{"formula": "amorphous InGaZnO4 (cooled at 3 K/ps)", "case": "Ga atom (bonded to 4 O; 3.83 Å from the defect) at an O vacancy (charge +2; the missing O was bonded to 1 In and 2 Ga; nearest metals Ga at 2.2 Å, In at 2.5 Å, Ga at 2.7 Å, Ga at 3.2 Å and In at 3.7 Å)", "xc": "DFT-r2SCAN", "remark": "such values missed their lab check; a learned potential made the glass; includes a lasting rearrangement of the glass", "C_Q(⁷¹Ga) [MHz]": -23.4, "EFG tensor asymmetry": 0.69}